Computed values

At the r2SCAN+rVV10 level, Ba₂AgF₆ (barium silver fluoride) [I4/mmm] (remark: the magnetic order is undecided) shows a net spin moment of 0.11 μB per atom.

At the r2SCAN+rVV10 level, ilmenite-type MgGeO3 [R-3] shows a net spin moment of 0.00 μB per atom.